Computed values

At the r2SCAN+U level, KMnCl3·2H2O [P-1] shows an electron density-of-states effective mass of 0.26 mₑ, a N_C (300 K) of 3.4e+18 cm^-3, an energy separation to the next conduction band of the same spin of 1.61 eV, an energy of the opposite-spin conduction band minimum above the CBM of 0.36 eV, a m_h* of 9.8 mₑ and a m*_DOS,h of 8.0 mₑ.
At the r2SCAN meta-GGA level, Sr2AcNpN4 [P2/m] shows an electron density-of-states effective mass of 0.71 mₑ, a N_C (300 K) of 1.5e+19 cm^-3, an energy separation to the next conduction band of the same spin of 0.35 eV, a m_h* of 4.5 mₑ, a m*_DOS,h of 6.8 mₑ and a valence-band effective DOS at 300 K of 4.4e+20 cm^-3.